{"compound": "monoclinic Cr5Te8", "space_group": "C2/m", "system": "(20-1) surface", "method": "r2SCAN", "surface energy [J/m²]": 0.36}
{"compound": "orthorhombic magnesium silicon nitride (1 1 0) surface", "method": "r2SCAN", "remark": "may be polar", "surface energy [J/m²]": 2.43}
{"compound": "Ca2H3Cl", "space_group": "P-3m1", "system": "(10-11) surface", "method": "r2SCAN", "surface energy [J/m²]": 0.46}
{"compound": "V2Cu3Sb4 (21-30) surface", "space_group": "P63/mmc", "method": "r2SCAN", "surface energy [J/m²]": 0.90}
{"compound": "w-boron nitride (11-20) surface", "space_group": "P63mc", "method": "r2SCAN", "surface energy [J/m²]": 2.39}
{"compound": "Ba2MgO3 (1 0 1) surface", "space_group": "Fddd", "method": "r2SCAN", "remark": "perhaps lowered by a distortion", "surface energy [J/m²]": 0.30}
{"compound": "hexagonal YGaO3 (11-20) surface", "space_group": "P63cm", "method": "r2SCAN", "surface energy [J/m²]": 0.89}
{"compound": "half-Heusler LiAlSi (3 3 1) surface", "method": "r2SCAN", "remark": "may be polar", "surface energy [J/m²]": 0.96}
{"compound": "Hf5Si3", "space_group": "P63/mcm", "system": "(10-12) surface", "method": "r2SCAN", "surface energy [J/m²]": 2.03}
{"compound": "Lu2MnSe4 (1 1 1) surface", "space_group": "Fd-3m", "method": "r2SCAN", "surface energy [J/m²]": 0.71}
{"compound": "NaH", "space_group": "Fm-3m", "system": "(100) surface", "method": "r2SCAN+rVV10", "surface energy [J/m²]": 0.31}
{"compound": "Ti8C5 (01-12) surface", "space_group": "R-3m", "method": "r2SCAN", "surface energy [J/m²]": 2.08}
{"compound": "Ca2Pd3Cu (21-31) surface", "space_group": "R-3m", "method": "r2SCAN", "surface energy [J/m²]": 1.18}
{"compound": "Ag2BeSnSe4 (0 0 1) surface", "space_group": "I-42m", "method": "r2SCAN+rVV10", "surface energy [J/m²]": 0.52}
{"compound": "BaAg2SiS4", "space_group": "I222", "system": "(100) surface", "method": "r2SCAN", "remark": "perhaps lowered by a distortion", "surface energy [J/m²]": 0.40}
{"compound": "Ca4Rh7Bi6 (2 1 1) surface", "space_group": "Im-3m", "method": "r2SCAN", "surface energy [J/m²]": 0.95}